Computed values

Q: What does HSEsol+SOC give for the LuBiO$_{4}$(010) surface [C2/c] (5.5 Å slab)?
A: The ionization potential is 8.1 eV.

Q: What does r2SCAN+D3(BJ) give for a sheet of InAlSe3 [R3m] (2 layers) (remark: doubtful)?
A: The ionization potential is 6.5 eV.